DFT results

Task: estimate the r2SCAN-D4/SMD//B3LYP-D4 with 12 explicit outer waters result for the reaction [In(H$_{2}$O)$_{6}$]³⁺ + C$_{7}$H$_{5}$N$_{2}$⁻ ⇌ [In(C$_{7}$H$_{6}$N$_{2}$)(OH)(H$_{2}$O)$_{4}$]²⁺ + H$_{2}$O in aqueous solution (ligand, in any protonation state: benzimidazole) (remark: the same calculation in ωB97M-V/SMD missed its lab check; the method's mean absolute error on like measurements is 1.9 log units).
Answer: binding constant expressed as log10 K at 25 °C 13.5

Q: What does r2SCAN-D4/SMD//B3LYP-D4 with 12 explicit outer waters give for the aqueous-phase reaction [Sn(H$_{2}$O)$_{5}$]²⁺ + C$_{3}$H$_{4}$N$_{2}$ → [Sn(C$_{3}$H$_{4}$N$_{2}$)(H$_{2}$O)$_{3}$]²⁺ + 2 H$_{2}$O (ligand, in any protonation state: imidazole) (remark: the same calculation in ωB97M-V/SMD missed its lab check; the method's mean absolute error on like measurements is 1.9 log units)?
A: The binding constant expressed as log10 K at 25 °C is -0.8.

Q: What does r2SCAN-D4/SMD//B3LYP-D4 with 12 explicit outer waters give for the aqueous-phase conversion of [In(H$_{2}$O)$_{6}$]³⁺ to [In(C$_{3}$H$_{5}$NO$_{2}$S)(H$_{2}$O)$_{4}$]⁺ by uptake of C$_{3}$H$_{5}$NO$_{2}$S²⁻ and loss of 2 H$_{2}$O (ligand, in any protonation state: L-cysteinate) (remark: the same calculation in ωB97M-V/SMD missed its lab check; the method's mean absolute error on like measurements is 1.9 log units)?
A: The binding constant expressed as log10 K at 25 °C is 18.9.

Q: What does PBE0-D3(BJ)/SMD//B3LYP-D4 with 12 explicit outer waters give for the reaction [Ni(C$_{2}$H$_{3}$N$_{3}$)(H$_{2}$O)$_{5}$]²⁺ + C$_{2}$H$_{3}$N$_{3}$ ⇌ [Ni(C$_{2}$H$_{3}$N$_{3}$)$_{2}$(H$_{2}$O)$_{4}$]²⁺ + H$_{2}$O in aqueous solution (ligand, in any protonation state: 1,2,4-triazole) (remark: the same calculation in ωB97M-V/SMD missed its lab check; the method's mean absolute error on like measurements is 2.2 log units)?
A: The binding constant expressed as log10 K at 25 °C is 2.6.

Task: estimate the ωB97M-V/SMD//B3LYP-D4 with no outer waters result for the solution equilibrium [In(H$_{2}$O)$_{6}$]^3+ + C$_{9}$H$_{6}$NO^- <=> [In(C$_{9}$H$_{6}$NO)(H$_{2}$O)$_{4}$]^2+ + 2 H$_{2}$O with water as the solvent (ligand, in any protonation state: 8-hydroxyquinolinate) (remark: this method missed its lab check; the method's mean absolute error on like measurements is 8.1 log units; a structure keeps a stray imaginary mode).
Answer: binding constant expressed as log10 K at 25 °C 24.0 and standard reaction Gibbs energy at 25 °C -137.0 kJ mol⁻¹

Task: estimate the ωB97M-V/C-PCM//B3LYP-D4 with no outer waters result for aqueous complex formation ([Fe(CN)(H$_{2}$O)$_{5}$]^2+ + CN^- = [Fe(CN)$_{2}$(H$_{2}$O)$_{4}$]^+ + H$_{2}$O) (ligand, in any protonation state: cyanide) (remark: the same calculation in ωB97M-V/SMD missed its lab check).
Answer: binding constant expressed as log10 K at 25 °C 13.7

Q: What does ωB97M-V/SMD//B3LYP-D4 with 12 explicit outer waters give for the complexation equilibrium [Co(H$_{2}$O)$_{6}$]²⁺ + SO$_{4}$²⁻ ⇌ [Co(SO$_{4}$)(H$_{2}$O)$_{5}$] + H$_{2}$O in water (ligand, in any protonation state: sulfate) (remark: this method missed its lab check; the method's mean absolute error on like measurements is 1.8 log units)?
A: The binding constant expressed as log10 K at 25 °C is 4.7 and the standard reaction Gibbs energy at 25 °C is -27.0 kJ mol⁻¹.

Q: What does PBE0-D3(BJ)/SMD//B3LYP-D4 with no outer waters give for the solution equilibrium [In(H$_{2}$O)$_{6}$]^3+ + C$_{5}$H$_{7}$O$_{2}$^- <=> [In(C$_{5}$H$_{7}$O$_{2}$)(H$_{2}$O)$_{4}$]^2+ + 2 H$_{2}$O with water as the solvent (ligand, in any protonation state: acetylacetonate) (remark: the same calculation in ωB97M-V/SMD missed its lab check; the method's mean absolute error on like measurements is 8.8 log units; a structure keeps a stray imaginary mode)?
A: The binding constant expressed as log10 K at 25 °C is 20.4.

Task: estimate the ωB97M-V/C-PCM//B3LYP-D4 with no outer waters result for the aqueous complexation reaction [CuF(H$_{2}$O)$_{5}$]⁺ + F⁻ = [CuF$_{2}$(H$_{2}$O)$_{4}$]⁰ + H$_{2}$O (remark: the same calculation in ωB97M-V/SMD missed its lab check).
Answer: binding constant expressed as log10 K at 25 °C 14.6

Task: estimate the r2SCAN-D4/SMD//B3LYP-D4 with 12 explicit outer waters result for the complexation equilibrium [Zn(C$_{3}$H$_{2}$O$_{4}$)(H$_{2}$O)$_{4}$](aq) + C$_{3}$H$_{2}$O$_{4}$²⁻(aq) ⇌ [Zn(C$_{3}$H$_{2}$O$_{4}$)$_{2}$(H$_{2}$O)]²⁻(aq) + 3 H$_{2}$O (ligand, in any protonation state: malonate) (remark: the same calculation in ωB97M-V/SMD missed its lab check; the method's mean absolute error on like measurements is 1.9 log units).
Answer: binding constant expressed as log10 K at 25 °C 1.4

Q: What does LC-ωPBE-D3(BJ)/SMD//B3LYP-D4 with no outer waters give for [In(H$_{2}$O)$_{6}$]³⁺ + C$_{6}$H$_{5}$N$_{3}$ ⇌ [In(C$_{6}$H$_{5}$N$_{3}$)(H$_{2}$O)$_{5}$]³⁺ + H$_{2}$O in water (ligand, in any protonation state: benzotriazole) (remark: the same calculation in ωB97M-V/SMD missed its lab check; the method's mean absolute error on like measurements is 8.8 log units)?
A: The binding constant expressed as log10 K at 25 °C is 1.6.

Task: estimate the r2SCAN-D4/SMD//B3LYP-D4 with 12 explicit outer waters result for the aqueous equilibrium [Fe(NH2OH)(H2O)5]³⁺ + NH2OH ⇌ [Fe(NH2OH)2(H2O)4]³⁺ + H2O (ligand, in any protonation state: hydroxylamine) (remark: the same calculation in ωB97M-V/SMD missed its lab check; the method's mean absolute error on like measurements is 1.9 log units).
Answer: binding constant expressed as log10 K at 25 °C 3.0

Q: What does DLPNO-CCSD(T)/CBS//B3LYP-D4 plus ωB97M-V/SMD solvation with no outer waters give for [Ir(H$_{2}$O)$_{6}$]³⁺ + NH$_{3}$ ⇌ [Ir(NH$_{3}$)(H$_{2}$O)$_{5}$]³⁺ + H$_{2}$O in water (remark: the same calculation in ωB97M-V/SMD missed its lab check; the method's mean absolute error on like measurements is 9.5 log units)?
A: The binding constant expressed as log10 K at 25 °C is 16.3.

Task: estimate the r2SCAN-D4/SMD//B3LYP-D4 with no outer waters result for the formation of [ZnF(H$_{2}$O)$_{5}$]⁺ from [Zn(H$_{2}$O)$_{6}$]²⁺ and F⁻ in water with loss of H$_{2}$O (remark: the same calculation in ωB97M-V/SMD missed its lab check; the method's mean absolute error on like measurements is 8.8 log units).
Answer: binding constant expressed as log10 K at 25 °C 14.2

Q: What does DLPNO-CCSD(T)/CBS//B3LYP-D4 plus ωB97M-V/SMD solvation with no outer waters give for the aqueous equilibrium [Pd(H2O)4]²⁺ + C3H3N2⁻ ⇌ [Pd(C3H4N2)(OH)(H2O)2]⁺ + H2O (ligand, in any protonation state: imidazole) (remark: the same calculation in ωB97M-V/SMD missed its lab check; the method's mean absolute error on like measurements is 9.5 log units)?
A: The binding constant expressed as log10 K at 25 °C is 33.0.

Task: estimate the LC-ωPBE-D3(BJ)/SMD//B3LYP-D4 with no outer waters result for the reaction [Ni(NH$_{3}$)(H$_{2}$O)$_{5}$]²⁺ + NH$_{3}$ ⇌ [Ni(NH$_{3}$)$_{2}$(H$_{2}$O)$_{4}$]²⁺ + H$_{2}$O in aqueous solution (remark: the same calculation in ωB97M-V/SMD missed its lab check; the method's mean absolute error on like measurements is 8.8 log units).
Answer: binding constant expressed as log10 K at 25 °C 6.2

Q: What does DLPNO-CCSD(T)/CBS//B3LYP-D4 plus ωB97M-V/SMD solvation with no outer waters give for the reaction [Ag(H$_{2}$O)$_{5}$]⁺ + CN⁻ ⇌ [Ag(CN)(H$_{2}$O)$_{2}$] + 3 H$_{2}$O in aqueous solution (ligand, in any protonation state: cyanide) (remark: the same calculation in ωB97M-V/SMD missed its lab check; the method's mean absolute error on like measurements is 9.5 log units; a structure keeps a stray imaginary mode)?
A: The binding constant expressed as log10 K at 25 °C is 21.6.

Q: What does ωB97M-V/SMD//B3LYP-D4 with 12 explicit outer waters plus a DLPNO-CCSD(T) correction found without them give for the complexation reaction [ZrCl$_{4}$(H$_{2}$O)$_{2}$] + Cl⁻ ⇌ [ZrCl$_{5}$(H$_{2}$O)]⁻ + H$_{2}$O in aqueous solution (remark: the same calculation in ωB97M-V/SMD missed its lab check; the method's mean absolute error on like measurements is 2.3 log units)?
A: The binding constant expressed as log10 K at 25 °C is 0.5.

Task: estimate the r2SCAN-D4/SMD//B3LYP-D4 with 12 explicit outer waters result for the aqueous equilibrium [Fe(CN)2(H2O)4]⁺ + CN⁻ ⇌ [Fe(CN)3(H2O)3] + H2O (ligand, in any protonation state: cyanide) (remark: the same calculation in ωB97M-V/SMD missed its lab check; the method's mean absolute error on like measurements is 1.9 log units).
Answer: binding constant expressed as log10 K at 25 °C 16.8

Q: What does r2SCAN-D4/SMD//B3LYP-D4 with no outer waters give for the reaction [Cu(H$_{2}$O)$_{6}$]²⁺ + S$_{2}$O$_{3}$²⁻ ⇌ [Cu(S$_{2}$O$_{3}$)(H$_{2}$O)$_{3}$] + 3 H$_{2}$O in aqueous solution (ligand, in any protonation state: thiosulfate) (remark: the same calculation in ωB97M-V/SMD missed its lab check; the method's mean absolute error on like measurements is 8.8 log units)?
A: The binding constant expressed as log10 K at 25 °C is 21.4.

Q: What does PBE0-D3(BJ)/SMD//B3LYP-D4 with no outer waters give for the solution equilibrium [Sc(H$_{2}$O)$_{7}$]^3+ + H$_{3}$SiO$_{4}$^- <=> [Sc(H$_{3}$SiO$_{4}$)(H$_{2}$O)$_{5}$]^2+ + 2 H$_{2}$O with water as the solvent (ligand, in any protonation state: silicate) (remark: the same calculation in ωB97M-V/SMD missed its lab check; the method's mean absolute error on like measurements is 8.8 log units)?
A: The binding constant expressed as log10 K at 25 °C is 21.5.

Q: What does r2SCAN-D4/SMD//B3LYP-D4 with no outer waters give for the aqueous equilibrium [In(H2O)6]³⁺ + C2H2N3⁻ ⇌ [In(C2H3N3)(OH)(H2O)4]²⁺ + H2O (ligand, in any protonation state: 1,2,4-triazole) (remark: the same calculation in ωB97M-V/SMD missed its lab check; the method's mean absolute error on like measurements is 8.8 log units)?
A: The binding constant expressed as log10 K at 25 °C is 17.1.

Q: What does ωB97M-V/C-PCM//B3LYP-D4 with no outer waters give for aqueous complex formation ([Cu(H$_{2}$O)$_{6}$]^2+ + NO$_{2}$^- = [Cu(NO$_{2}$)(H$_{2}$O)$_{5}$]^+ + H$_{2}$O) (ligand, in any protonation state: nitrite) (remark: the same calculation in ωB97M-V/SMD missed its lab check)?
A: The binding constant expressed as log10 K at 25 °C is 9.3.

Q: What does DLPNO-CCSD(T)/CBS//B3LYP-D4 plus ωB97M-V/SMD solvation with no outer waters give for [In(H$_{2}$O)$_{6}$]³⁺ + NH$_{3}$ ⇌ [In(NH$_{3}$)(H$_{2}$O)$_{5}$]³⁺ + H$_{2}$O in water (remark: the same calculation in ωB97M-V/SMD missed its lab check; the method's mean absolute error on like measurements is 9.5 log units)?
A: The binding constant expressed as log10 K at 25 °C is 8.9.